Q: What does PET-OMat-S (machine-learned potential) give for hcp osmium (uniaxially strained by +2% along [11-20])?
A: The strain energy is 9.587 meV/atom and the tension-positive uniaxial stress is 10.40 GPa.